Calculated properties

1. orthorhombic PdCoZnO₄ in Imma: r2SCAN+U shear modulus 56.0 GPa, Young's modulus 151 GPa, Poisson ratio 0.35, density 6.38 g/cm³, hydrostatic bulk modulus 169 GPa, universal anisotropy index 0.41